First-principles data

crystal	symmetry	system	theory	γ_surf [J m-2]
GaPd2Sc	P63/mmc	(10-10) surface plane, 11.1 Å film	PET-OMat-S (machine-learned potential)	1.52